Compound, Space group, Functional, Cell volume per atom [Å³/atom]
TaAl2, P63/mmc, DFT-r2SCAN, 15.5